DFT results

- CH3CHCH2 adsorbed on the Cu (111) facet: r2SCAN+rVV10//rev-vdW-DF2 (remark: the same calculation in rev-vdW-DF2 missed its lab check) E_ads (negative if bound) -0.67 eV, formation energy referenced to gas-phase CH4 and H2 2.50 eV
- In-Ga-Zn oxide (amorphous, 10:1:1 metal atomic ratio), In atom (bonded to 5 O; 2.70 Å from the defect) at an O vacancy (charge 0; the missing O was bonded to 4 In; nearest metals In at 1.7 Å, In at 2.3 Å, In at 2.6 Å, In at 2.7 Å and Ga at 3.4 Å): LAK on r2SCAN geometries (remark: such values missed their lab check, which had only other elements; a learned potential made the glass; it may ionize in a larger cell) ¹¹⁵In quadrupolar coupling constant C_Q 360 MHz
- diamond (C), oxygen on a lattice site: DD-RSH-CAM (remark: a charge may not be stable) (-/2-) CTL above the VBM 5.32 eV, (-/2-) CTL below the CBM 0.24 eV
- In-Ga-Zn oxide (amorphous, 2:1:1 metal atomic ratio), O atom (bonded to 1 In, 2 Ga and 1 Zn at 1.91 to 2.28 Å), melt-quench model no. 2, without defects: LAK on r2SCAN geometries (remark: such values missed their lab check; a learned potential made the glass; the sign means little, as η is near 1) ¹⁷O quadrupolar coupling constant C_Q 1.51 MHz
- auricupride (Cu3Au): DFT (r2SCAN) (remark: not checked against measurements) closed hole pocket share of the Fermi surface area 48 %, contribution of open sheets to the total Fermi surface area 44 %, closed electron pocket share of the Fermi surface area 8 %
- the reaction Ni(CH2CHCH2)* → Ni(CH2CHCH)* + H* on Al/Ni-terminated NiAl(110) precovered with 12.8 Al per nm², 0.94 nm² cell: optB88-vdW//rev-vdW-DF2 (remark: this method puts whole depositions too far uphill) energy of reaction with all species adsorbed separately 0.73 eV
- Nb-doped polar orthorhombic (Pca2_1) Hf0.5Zr0.5O2 with Nb on 12.5% of the cation sites and compensating vacancies on 3.12% of the cation sites, at zero stress, single quasirandom Zr14Hf13Nb4O64 supercell without domain walls, tensor axes: 1 long axis, 3 along P (P = 0 in fluorite): DFT (PBEsol) (remark: not checked against measurements) e33 -1.85 C/m², e31 -2.40 C/m², e32 -2.22 C/m², e15 -0.33 C/m², e24 0.46 C/m²
- NiSi (Pnma), Cl trapped at a vacancy of Si, Cl next to 6 Ni, including the vacancy's formation, Cl taken from Cl2 gas, removed Si referred to the pure element: DFT (r2SCAN) (remark: not checked against measurements) dissolution energy neglecting zero-point vibrations 2.42 eV, ZPE-corrected solution energy 2.44 eV
- amorphous In-Ga-O (In:Ga = 2:1) containing one interstitial O2 molecule, at a site beside a void where it rests at charge 0 as a triplet O2 molecule, with O bonded to In at 2.40 Å, and O bonded to In at 2.63 Å: DD-PBE0 (remark: a learned potential made the glass; not checked against measurements, and a related check on crystals missed; one site in one model) (0/2-) CTL below the CBM 1.13 eV, (0/-) CTL below the CBM 1.68 eV, (-/2-) CTL below the CBM 0.57 eV
- the third transition state in the aqueous cleavage of the Si-O bond of SiF3-OB(OH)3⁻ (a cluster model of borosilicate glass) by F⁻, 3 further explicit waters, etchant at 1 mol/L, associative path; at this point: 2 H transfers: B3LYP-D4/C-PCM (remark: continuum solvation is poor at so high a charge) internuclear distance of the scissile Si–O bond to the leaving group 1.759 Å, absolute value of the imaginary frequency 933 cm-1
- InGaZnO4 (indium gallium zinc oxide) (P2/m), mercury incorporated on the gallium sublattice, ordered cations, ground-state configuration in each charge state: DD-r2SCAN (remark: the supercell may bias an open shell's anisotropy; not checked against measurements) rate of change of formation energy with (001) in-plane biaxial tensile strain at charge 0 -148 meV/%, strain coefficient of the formation energy for uniaxial stress along [100], tension positive, charge state q = 0 -36 meV/%
- one silver adatom on unsupported graphene with a 555–777 reconstructed divacancy, relaxed adsorbed position, 70 atoms per periodic cell of the sheet: r2SCAN+rVV10 work function Φ from the vacuum level on the atom's side 4.17 eV